{"formula": "trigonal ScIn5N6", "sg": "No. 156", "xc": "PET-MAD-S 1.6 (machine-learned potential)", "shear modulus (Hill average) [GPa]": 53.04, "Young's modulus (Hill average) [GPa]": 141.1, "elastic constant C11 [GPa]": 219.3, "elastic constant C12 [GPa]": 110.5, "elastic constant C13 [GPa]": 95.62, "elastic constant C33 [GPa]": 202.6}
{"formula": "alpha-Bi2SeO5", "sg": "No. 39", "case": "+1.6% axial strain along [001] at fixed cross-section", "xc": "MACE-MPA-0+D3(BJ) (machine-learned potential)", "lowest optical phonon at the zone centre (negative if imaginary) [cm⁻¹]": -41.73}
{"formula": "tetragonal KN3", "sg": "I4/mcm", "case": "-3% uniaxial strain along [100], other dimensions held", "xc": "GW (G₀W₀@HSE06)", "calculated smallest direct gap [eV]": 7.760}
{"formula": "trigonal Mg2Zn4S3Te3", "sg": "No. 156", "case": "in the Cd2Zn4S3Te3 lattice", "xc": "r²SCAN", "mean distance to the nearest neighbour [Å]": 2.493, "mean distance from the Mg site to its 4 nearest neighbours [Å]": 2.623}
{"formula": "B2GaAl2N5", "sg": "I-4m2", "xc": "PBEsol", "shear modulus (Hill average) [GPa]": 159.8, "Young's modulus (Hill average) [GPa]": 394.9, "elastic constant C11 [GPa]": 505.3, "elastic constant C12 [GPa]": 50.84, "elastic constant C13 [GPa]": 169.0}
{"formula": "CaLa3Pd2Zn4", "sg": "C2", "xc": "PET-OMAD-S (machine-learned potential)", "volume [Å³ per atom]": 21.9}
{"formula": "YLuO3", "sg": "Pnma", "case": "+1.5% biaxial strain in the (001) plane", "xc": "PBEsol", "energy relative to the unstrained cell [meV/atom]": 5.123, "mean in-plane stress, positive in tension [GPa]": 4.043}
{"formula": "tetragonal TaTiMoRh", "sg": "No. 99", "xc": "PET-OMat-S (machine-learned potential)", "elastic constant C44 [GPa]": 61.56, "Poisson's ratio (Hill average)": 0.336, "longitudinal speed of sound in a polycrystal [km/s]": 5.186, "transverse speed of sound in a polycrystal [km/s]": 2.579, "elastic Debye temperature [K]": 342.1}
{"formula": "Co2Cd2Ge", "sg": "P-3m1", "xc": "RPA@r2SCAN", "formation energy [eV per atom]": 0.11}
{"formula": "monoclinic SnPb2S2I2", "sg": "No. 12", "xc": "HSE06", "energy of mixing from Pb3S2I2 and Sn3S2I2 in the C2/m structure [meV/atom]": 10.31}
{"formula": "monoclinic Fe2P2O7", "sg": "No. 12", "xc": "rev-vdW-DF2", "largest spin moment on one atom [μB]": 3.596}
{"formula": "orthorhombic EuNiZnAl2", "sg": "No. 42", "xc": "r2SCAN+SOC", "net magnetic moment [μB per atom]": 1.38}